Calculated properties

We ran r²SCAN ΔSCF on r²SCAN+rVV10 geometries on a Hf atom (in Cl3Hf; bonded to 3 Cl, and to 2 O of the surface) of the adsorbed product of the step O-H* + HfCl4 → O-HfCl3* + HCl on α-cristobalite SiO2(101) surface with 4.9 single silanol groups per nm² (adsorbed at an areal density of 0.61/nm²) (remark: not checked against measurements; the product may have lower forms; less sure for a transition metal in a compound) and found that its core-level Hf 4f7/2 binding-energy shift (relative to Hf bonded to 4 Cl in gaseous HfCl4) is -1.01 eV, its initial-state part of the Hf 4f7/2 shift (relative to Hf bonded to 4 Cl in gaseous HfCl4) is -0.42 eV and its final-state (screening) part of the Hf 4f7/2 shift (relative to Hf bonded to 4 Cl in gaseous HfCl4) is -0.59 eV. When a Hf atom (bonded to 3 N and 5 C, and to O of the surface) of intact adsorbed HfCp(NMe2)3 on amorphous HfO2 with 6.7 OH per nm² (coverage 0.84 per nm²) is calculated with HSE06 ΔSCF on r²SCAN+rVV10 geometries (remark: its lab check passed, but had no case like this; one small patch, and a learned potential made the glass; at best metastable, as a reacted form is lower; a bond of the surface opens; less sure for a transition metal in a compound), the core-level Hf 4f7/2 binding-energy shift (relative to the substrate's own line) is 0.12 eV.